First-principles data

slab model of the tetragonal HfO₂ (112) surface (P42/nmc, free-standing, 8 cation layers), 1 oxygen per 36 Å² of each face exchanged for 2 chlorine apiece, indices for lattice parameters 3.6, 3.6 and 5.2 Å by r2SCAN on r2SCAN+rVV10 geometries (remark: not checked against measurements; the bare film is only metastable; it may have no barrier to the lower form; only metastable) => reaction energy relative to the bare film per O replaced by 2 Cl, consuming HCl and releasing H₂O (negative if favorable) -2.855 eV
freestanding (101)-oriented ZrO₂ thin film 8 cation layers thick, cut from the ferroelectric orthorhombic Pca2_1 phase, polar axis along c, 1 O replaced by NH on each surface per 37 Å² cell by r2SCAN on r2SCAN+rVV10 geometries (remark: not checked against measurements; includes the effect of the field from its faces' net charge; the bare film is only metastable; it may have no barrier to the lower form; only metastable) => formation energy per NH replacing one O of the pristine slab, using NH₃ and producing H₂O (negative if favorable) 0.983 eV
Pbcn Hf₀.₅Zr₀.₅O₂ (010) slab in vacuum (6 cation layers), indices in the a, b, c = 4.9, 5.7, 5.2 Å setting, Hf/Zr alternating plane by plane, after adsorption of 1 H₂O per side per 26 Å² cell by r2SCAN on r2SCAN+rVV10 geometries (remark: the same calculation in r2SCAN+rVV10 missed its lab check; the bare film is only metastable; it may have no barrier to the lower form; only metastable) => [E(slab + n H₂O) − E(bare slab) − n E(H₂O)]/n -1.331 eV